First-principles data

## Al₂NP (space group R3m), (0001)-plane biaxial strain: +2.4%
TPSS results
E_strain: 12.27 meV per atom
mean in-plane stress σ_∥ (positive = tensile): 5.235 GPa